r2SCAN predicts that Ba2LaBiO6 (space group I4/m) has a density ρ of 7.00 g cm⁻³, a formation energy with respect to competing phases of -80 meV/atom and a cohesion energy of 5.33 eV per atom.

PBE gives K2PtCl6-type Rb2GeCl6 a density ρ of 2.82 g cm⁻³, a formation energy with respect to competing phases of 3 meV/atom and a cohesion energy of 2.96 eV per atom.

r2SCAN predicts that Rh2Pt5B (space group P-6m2) has a density ρ of 17.82 g cm⁻³, a formation energy with respect to competing phases of 17 meV/atom, a cohesion energy of 5.80 eV per atom and an electronic density of states at the Fermi level N(E_F) of 1.33 per eV per atom.

r2SCAN gives NaCu2VSe4 (space group P-42m) a density ρ of 3.90 g cm⁻³, a formation energy with respect to competing phases of 12 meV/atom and a cohesion energy of 3.69 eV per atom.